| Formula | Space group | Functional | Remark | top zone-centre optical mode [1/cm] |
|---|---|---|---|---|
| TlNiS | #12 | GGA-PBEsol | without LO-TO splitting | 382 |
| Al<sub>3</sub>AgTi | #156 | EAM (force field) | without LO-TO splitting | 272 |